With RPBE//rev-vdW-DF2, we obtain for the reaction NH3* → NH2* + H* on Ru(0001) precovered with 1.3 cod per nm² (1.59 nm² cell, cod: 1,5-cyclooctadiene) an activation barrier relative to the adsorbed reactant of 1.31 eV and a reverse barrier referenced to the products adsorbed separately of 1.39 eV.
With rev-vdW-DF2, we obtain for the reaction MoH2Cp2* → MoHCp2* + H* on Mo(110) precovered with 11.4 H per nm² (1.75 nm² cell) (remark: this method missed its lab check on clean surfaces' barriers; an adsorbate's ring lies on the surface, and has nearly left its metal; an adsorbed state may be short-lived) an activation barrier relative to the adsorbed reactant of 0.14 eV.
Calculations on the reaction Si2H6* → 2 SiH3* on Ni/Si-terminated NiSi(111) precovered with 8.6 CO per nm² (1.16 nm² cell) with RPBE//rev-vdW-DF2 (remark: the surface itself rearranges; the saddle has no imaginary mode on a rigid slab; the layer rearranges into a higher form than its reference, and a lower one may exist; DFT didn't follow the whole path; the reactant is unbound in this method, so this means little) yield an activation barrier relative to the adsorbed reactant of 3.04 eV.
With optB88-vdW//rev-vdW-DF2, we obtain for RhCl(CO)(a) → RhCl(a) + CO(a) on the rhodium (100) surface (remark: the same calculation in rev-vdW-DF2 missed its lab check) an activation barrier relative to the adsorbed reactant of 0.39 eV.